compound & symmetry & system & method & remark & result \\
\hline
CeFe2P2 & I4/mmm, #139 & - & r²SCAN & - & lattice parameter a 3.786 angstrom; unit-cell edge length c 10.24 angstrom; crystallographic density D$_{x}$ 7.098 g/cm³; mean nearest-neighbour distance 2.355 angstrom; minimum nearest-neighbour distance 2.179 angstrom \\
Ag3Cu7 & Pmmm & (110) surface, 4.0 Å film & HSE06 & doubtful & density of states N(E) averaged over approximately E$_{F}$ ± 0.2 eV 0.226 states/eV per atom \\